{"compound": "Sc₃GaO₆", "space_group": "R3̄", "method": "r2SCAN's bands fitted to HSE06's (with spin-orbit coupling)", "E_g used (HSE06+SOC) [eV]": 6.26}
{"compound": "Ba₂SnTe₃", "space_group": "C2/m", "system": "temperature: 600, bands: hse06, carriers: electrons, doping: 19", "method": "r2SCAN's bands fitted to HSE06's (with spin-orbit coupling)", "E_g used (HSE06+SOC) [eV]": 2.13}
{"compound": "Li₂CdSnS₄", "space_group": "Pmn2₁", "method": "r2SCAN's bands fitted to HSE06's (with spin-orbit coupling)", "E_g used (HSE06+SOC) [eV]": 3.08}
{"compound": "Cd₅OS₄", "space_group": "I4̄m2", "method": "r2SCAN's bands fitted to HSE06's (with spin-orbit coupling)", "E_g used (HSE06+SOC) [eV]": 1.70}
{"compound": "Cs₂SnBr₆", "space_group": "Fm3̄m", "method": "r2SCAN's bands fitted to HSE06's (with spin-orbit coupling)", "E_g used (HSE06+SOC) [eV]": 2.60}
{"compound": "Cu₂ZnSiTe₂Se₂", "space_group": "C2", "method": "r2SCAN's bands fitted to HSE06's (with spin-orbit coupling)", "E_g used (HSE06+SOC) [eV]": 1.24}
{"compound": "ordered Ge₀.₅Si₀.₅S₂", "space_group": "I4̄", "method": "r2SCAN's bands fitted to HSE06's (with spin-orbit coupling)", "E_g used (HSE06+SOC) [eV]": 3.56}
{"compound": "Cd₄TeSeS₂", "space_group": "I4̄2m", "method": "r2SCAN's bands fitted to HSE06's (with spin-orbit coupling)", "E_g used (HSE06+SOC) [eV]": 1.44}